With rev-vdW-DF2, we obtain for ZrNAt (No. 59) an energy of formation of -1.50 eV/atom.